We ran r2SCAN+rVV10 on the band of the O-H stretch of OH bonded to Si (one mode per cell) at the reacting site after the step O-SiMe3* + SiH2Cl2 → O-SiH2Cl* + SiMe3Cl (earlier: SiMe3(NMe2) binds at O-H and loses NMe2 as HNMe2) on low-cristobalite SiO2(101) (single-silanol coverage: 4.9 nm⁻²) (in-plane cell area of 1.6 nm²) (remark: such values missed their lab check in r2SCAN+rVV10; the product may have lower forms) and found that its wave number (harmonic) is 3834 cm⁻¹, its 0→1 transition wavenumber (Morse oscillator estimate) is 3649 cm⁻¹ and its harmonic frequency with H replaced by D is 2792 cm⁻¹.